LuB12 (Fm-3m): theory against experiment

Density. Calculations give 4.89 g/cm³ with DFT-PBE, 4.91 g/cm³ with DFT-r2SCAN and 4.965 g/cm³ with DFT-PBEsol. Experiment gives 4.868 g/cm³ (UB12 type, powder, X-ray density), 4.866 g/cm³ (X-ray density), 4.87 g/cm³ (cubic, theoretical density from lattice) and 4.867 g/cm³ (UB12 type).